Computed values

DFT (PBEsol) predicts that WCo₆Al₅ (space group Cmmm) (FM state) has a formation enthalpy of -0.5 eV/atom.
r2SCAN meta-GGA predicts that NbRuCu (space group I4mm) has a formation enthalpy of -0.1 eV/atom.